First-principles data

## Mg6Ga2N (space group No. 225), (111)-oriented surface, 5.0 Å thick film
r²SCAN results
remark: doubtful
average DOS within approximately ±0.2 eV of the Fermi level: 0.458 states/eV per atom

## LaPd2Sn2 (space group C2/m), (110) surface, 13.0 Å film
vdW-DF-C09 results
surface energy σ: 1.34 J/m²

## zircon-type cerium(IV) silicate
HSEsol results
calculated VBM–CBM gap: 3.29 eV

## Sc4InC2S (space group P-6m2), Zn substituting for In, 1 in 4
MACE-MPA-0 (machine-learned potential) results
ΔE_sub: 0.71 eV

## Zr7P4 (space group No. 2), Se_P center (site 4 of 4), 1 of 16 replaced
MACE-MPA-0 (machine-learned potential) results
ΔE_sub: 0.74 eV

## Ba2ZnGa4Ge3 (space group No. 115), Ge_Ga⁰ center (site 3 of 3), 30 atoms/cell
PBEsol results
average DOS within approximately ±0.4 eV of the Fermi level: 0.311 states/eV per atom

## YPd4Zn8 (space group No. 12), V_Zn⁰ center (site 2 of 4), 26 atoms/cell
HSEsol results
average DOS within approximately ±0.4 eV of the Fermi level: 0.366 states/eV per atom

## CaZn4Si3 (space group No. 123)
r2SCAN+rVV10 results
average DOS within approximately ±0.4 eV of the Fermi level: 0.172 states/eV per atom

## InSb5Se4Te5, 2D sheet
MS1 results
remark: doubtful
ionisation energy: 5.05 eV

## Pd2AsTe (space group No. 14), (100)-oriented surface, 8.1 Å thick film
r2SCAN+D3(BJ) results
average DOS within approximately ±0.2 eV of the Fermi level: 0.400 states/eV per atom

## AgGaSTe (space group No. 24), Ge_Ga center, x_Ge = 25%
HSE06 results
calculated width of the largest electronic gap close to E_F: 0.543 eV
calculated highest occupied to lowest unoccupied eigenvalue gap: 0.000 eV

## NaCaVO4 (space group No. 63), Mo_V center, 1 of 4 replaced
PBEsol results
total spin moment m_s of the cell: 0.980 μB
largest local magnetic moment (spin contribution): 0.371 μB

## Sc2V2Ge2N (space group I4/mmm)
HISS results
remark: doubtful: the cells may be in different spin or electronic states, so their differences needn't come from the stated change
average DOS within approximately ±0.4 eV of the Fermi level: 0.450 states/eV per atom

## KAuBr3 (space group No. 12)
HISS results
remark: doubtful
hole effective mass (harmonic mean over directions): 0.572 m_e

## Na5AuCl4 (space group C2/m)
HSE06 results
formation energy from the elements: -1.53 eV/atom

## Sc3CoIn2 (space group No. 123), (110)-oriented surface, 6.7 Å thick film
PBEsol+DMFT results
largest persistent d-electron local moment in the paramagnet: 0.663 μB
largest unscreened (instantaneous) d-shell local moment: 1.547 μB
mass enhancement m*/m: 1.209

## Ta4CN (space group No. 12), (010)-oriented surface, 9.3 Å thick film
r2SCAN+D3(BJ) results
E_vac − E_F: 3.68 eV

## Sr2CaPd3Sb4 (space group No. 115), V_Sb⁰ center (site 2 of 3), relative to the pure elements, supercell of 30 atoms
r2SCAN+SOC results
remark: doubtful: it includes the strain energy of another functional's geometry
defect formation energy: 0.87 eV

## Y5NiAu4 (space group No. 123), (110)-oriented surface, 5.0 Å thick film
r2SCAN+rVV10 results
average DOS within approximately ±0.2 eV of the Fermi level: 0.953 states/eV per atom

## Zr2Ni3Sn2 (space group No. 160), (11-20)-oriented surface, 6.5 Å thick film
PBEsol results
average DOS within approximately ±0.2 eV of the Fermi level: 0.953 states/eV per atom

## RbCl2F (space group No. 8), (010)-oriented surface, 4.6 Å thick film
r²SCAN results
mean nearest-neighbor separation: 2.212 Å
distance between the top and bottom atomic planes of the slab: 3.705 Å
smallest interatomic separation: 2.020 Å

## ordered Hf0.25Zr0.75InN2 (space group No. 107)
r2SCAN+SOC results
average DOS within approximately ±0.4 eV of the Fermi level: 0.170 states/eV per atom

## strontium metasilicate (SrSiO3) (space group No. 33), (010)-oriented surface, 11.3 Å thick film
r2SCAN+D3(BJ)-ATM results
surface energy σ: 0.70 J/m²

## Y2AlCo2Ir (space group C2/m)
r²SCAN results
volumetric mass density: 8.646 g cm⁻³
mean nearest-neighbor separation: 2.631 Å
a: 8.425 Å
unit cell dimension b: 5.322 Å
c: 5.096 Å
lattice angle β of the conventional cell: 120.1 degrees

## chalcopyrite zinc germanium arsenide (space group No. 122), Ta_Zn center, 1 of 8 replaced
mTASK results
remark: doubtful: the moment doesn't fit the electron count, so bands are partly filled on this k-mesh
total spin moment m_s of the cell: 1.684 μB
largest local magnetic moment (spin contribution): 1.082 μB

## ScZrAl (space group No. 107)
HSE12s results
average DOS within approximately ±0.4 eV of the Fermi level: 0.588 states/eV per atom

## MgCu2Zn6 (space group No. 12)
PBEsol results
average distance from Cu to its 12 nearest neighbors: 2.697 Å

## NdAl2Ge2 (space group No. 164)
PBEsol results
total magnetic moment per atom: 0.72 μB/atom

## SrMg2PtIn (space group No. 107), (100)-oriented surface, 13.1 Å thick film
WC results
calculated VBM–CBM gap: 0.00 eV

## gadolinium vanadate (GdVO4), thin (100)-oriented layer, thickness of about 7 Å, with substitution of the outermost O by S
HISS results
calculated VBM–CBM gap: 2.92 eV

## strontium tungstate (SrWO4) (space group No. 36), (010)-oriented surface, 14.5 Å thick film
optB88-vdW results
calculated VBM–CBM gap: 2.47 eV

## Sc5Ir3 (space group No. 193), O_i⁰ center, 32-atom simulation cell, Ir-rich chemical potentials
r2SCAN+D3(BJ) results
defect formation energy: -5.96 eV